Calculated properties

Calculations on Pmmn Cu3Al(100) grown on P-1 HfZrO4(101) [baddeleyite (-101)] with r2SCAN+rVV10 yield a shortest distance across the interface of 1.82 Å and an interface dipole potential step ΔV of 1.18 eV.

Calculations on the K0.5Na0.5TaO3/La0.5Y0.5ScO3 heterojunction, (001) orientation, at the in-plane lattice constant of SrTiO3 with a dielectric-dependent hybrid + spin-orbit coupling (remark: this method failed a lab check: barrier for electrons) yield a conduction band offset E_c(second layer) − E_c(first layer) of 2.576 eV.

With r2SCAN+rVV10, we obtain for F-43m YPtSb(110) on R-3m NaErS2(10-14) a work of separation of 0.90 J/m2, a shortest distance across the interface of 2.55 Å and an interface dipole potential step ΔV of 0.57 eV.

Calculations on Cmcm ScGe2(010) on P63/mmc GaSe(0001) with r2SCAN+rVV10 (remark: this method failed a lab check: work of separation) yield a work of separation of 0.62 J/m2.

With hybrid DFT (HSE06), we obtain for N_Ge or N_Si at the Ge/Si(110) interface (1.59×10¹⁴ per cm²) (remark: another sort of site lies lower) a segregation energy relative to bulk silicon of -0.17 eV, a segregation energy relative to bulk germanium of -0.59 eV and a partitioning energy (bulk Ge minus bulk Si) of 0.42 eV.

Calculations on Pm-3m Ti3AlN(111) on P63/m Ba4Ta2O9(0001) with r2SCAN+rVV10 (remark: this method failed a lab check: work of separation) yield a work of separation of 0.28 J/m2.

Calculations on interfacial Cl_i in Si0.5Ge0.5/Ge(001) (1.55×10¹⁴ per cm²) with DFT (r2SCAN) (remark: the alloy is an ordered stand-in) yield a segregation energy relative to bulk germanium of -0.18 eV, an interfacial segregation energy relative to bulk Si0.5Ge0.5 of 0.01 eV and a transfer energy from bulk Ge to bulk Si0.5Ge0.5 of -0.20 eV.

With r2SCAN+rVV10, we obtain for Pna2_1 BiInO3(010) grown on P2_1/c As2Se3(010) a work of separation of 0.55 J/m2, a shortest distance across the interface of 1.76 Å and an interface dipole potential step ΔV of -0.38 eV.

Calculations on crystalline Cr3Ir in contact with amorphous Al2O3 with r2SCAN with HSE06 band edges (remark: a learned potential made the glass; doubtful) yield a hole barrier height of 3.85 eV.

With r2SCAN+rVV10 with dielectric-dependent hybrid r2SCAN band edges, we obtain for P-4m2 AlInAs2(001) [zincblende (100)] on F-43m CuI(100), fit 2 (remark: not checked against measurements) a valence band offset E_v(film) − E_v(substrate) of 0.56 eV and a conduction band offset E_c(film) − E_c(substrate) of -0.78 eV.

With r2SCAN+rVV10, we obtain for Ag(111) on top of SrHfO3(001) (orthorhombic perovskite structure) (remark: this method failed a lab check: a work of adhesion's change between two substrates) a work of separation of 0.84 J/m2, a work of adhesion (lesser of the work of separation and twice the metal surface energy) of 0.84 J/m2 and a Young's contact angle of 109 degrees.

Calculations on P4/mmm TiAlN2(001) [rock salt (100)] on Fddd TiGe2(111) with r2SCAN+rVV10 yield a work of separation of 1.60 J/m2, a shortest distance across the interface of 2.52 Å and a contact potential difference Φ(film) − Φ(substrate) of -2.68 eV.

With r2SCAN+rVV10, we obtain for P63/mmc MnTe(10-10) on F-43m AlSb(110) a work of separation of 0.53 J/m2, a shortest distance across the interface of 2.63 Å and an interface dipole potential step ΔV of 0.34 eV.

With r2SCAN+rVV10, we obtain for Pnma CaMnO3(010) on R-3 ZnSnF6(01-12) a work of separation of 0.87 J/m2, a shortest distance across the interface of 1.87 Å and an interface dipole potential step ΔV of -1.74 eV.

Calculations on Cr3Si in contact with amorphous ZrO2 with DFT (r2SCAN) (remark: a learned potential made the glass) yield a separated-electrode WF of 4.218 eV and a work of separation with slabs frozen at the interface geometry of 1.739 J/m2.

With r2SCAN+rVV10, we obtain for Pt(001) on top of WO3(010) (monoclinic tungsten trioxide structure) a vertical distance across the interface of 2.02 Å.

Calculations on the BaZrO3/SrZrO3 heterojunction, (001) orientation, at the in-plane lattice constant of SrZrO3 with a dielectric-dependent hybrid + spin-orbit coupling yield a valence band offset E_v(first layer) − E_v(second layer) of 0.119 eV, a calculated band gap E_g of the first layer of 5.283 eV and a calculated band gap E_g of the second layer of 5.925 eV.

With DFT (r2SCAN), we obtain for PtSi(110) contact on Si0.5Ge0.5(111) with B at the Ge or Si site of the interface (1.25×10¹⁴ per cm²) (remark: an idealized interface; this method failed its lab check) an interfacial segregation energy relative to bulk Si0.5Ge0.5 of -0.54 eV, an interfacial segregation energy relative to bulk PtSi of -0.92 eV and a partitioning energy (bulk PtSi minus bulk Si0.5Ge0.5) of 0.38 eV.

Calculations on R-3c Al2O3(0001) grown on Im-3m Fe(111) with r2SCAN+rVV10 (remark: an idealized interface; this method failed its lab check) yield an inverse areal capacitance of the interface with ions free to relax of 0.3 m²/F and a ΔEOT (relaxed ions) of 0.1 Å.

Calculations on RuAl(110) on CaZrO3(001) (orthorhombic perovskite structure) with r2SCAN+rVV10 with HSE06 band edges yield an electron barrier height of 2.01 eV.

Calculations on P-6m2 MoC(10-11) grown on P-3m1 BaMg2Sb2(10-11) with r2SCAN+rVV10 (remark: this method failed a lab check: work of separation) yield a work of separation of 1.44 J/m2.

Calculations on ZrSe2 on Mo0.75W0.25Se2 with r2SCAN+rVV10 with HSE06 band edges (remark: this method failed a lab check: barrier for holes) yield a valence band offset E_v(bottom layer) − E_v(top layer) of 0.430 eV.

With DFT (r2SCAN), we obtain for Si(100) covered by MgIn an interface energy of 0.86 J/m2.

Calculations on amorphous Be0.9La0.1O1.05 on GaN with DFT (r2SCAN) (remark: a learned potential made the glass) yield a dielectric film density of 3.215 g/cm3 and an electronic dielectric constant of the gate insulator of 2.935.

Calculations on the P2_1/c Pb2O3(10-2)/Cmc2_1 Mg2PN3(100) heterointerface with r2SCAN+rVV10 with HSE06 band edges yield a valence band offset E_v(film) − E_v(substrate) of -0.87 eV and a conduction band offset E_c(film) − E_c(substrate) of -4.03 eV.

With hybrid DFT (HSE06), we obtain for O_i at the TiN(111)/Si(111) interface (1.95×10¹⁴ per cm²) (remark: another sort of site lies lower; a lone dopant may differ; an idealized interface; the same calculation in r2SCAN failed its lab check) a change in n-type Schottky barrier height (doped − undoped) of 0.26 eV.

With r2SCAN with HSE06 band edges, we obtain for Ti5Si3 on Si(001), with segregated Ca (remark: this method failed its lab check) an electron barrier height of 0.17 eV and a hole barrier height of 0.95 eV.

With r2SCAN+rVV10, we obtain for R-3m Bi(0001) on Pm-3m NdZn(111) a work of separation of 1.89 J/m2, a shortest distance across the interface of 2.88 Å and a contact potential difference Φ(film) − Φ(substrate) of 1.53 eV.

Calculations on Rh(111) on C(110) (diamond structure) with r2SCAN+rVV10 (remark: this method failed its lab check) yield a work of separation of 4.99 J/m2, a work of adhesion (lesser of the work of separation and twice the metal surface energy) of 4.99 J/m2 and a Young's contact angle of 30 degrees. Measurements on Rh on C (graphite) find a work of adhesion of 3.185 J/m² (2273 K, liquid metal, carbon-free melt, non-equilibrium contact).

With dielectric-dependent PBE0, we obtain for an amorphous B2O3/1L MoTe2 stack (remark: a learned potential made the glass; this method failed its lab check) a calculated dielectric film band gap (E_g) of 10.383 eV.

With r2SCAN+rVV10 with HSE06 band edges, we obtain for C2/m TaSb2(10-1)/Fm-3m ZrO2(111) (remark: this method failed a lab check: a barrier's change between two metals on one substrate) an electron barrier height of 1.38 eV and a hole barrier height of 3.62 eV.

With r2SCAN with HSE06 band edges, we obtain for Mo2B on α-Ga2O3(11-20) (remark: this method failed its lab check) an electron barrier height of 0.35 eV and a hole barrier height of 4.28 eV.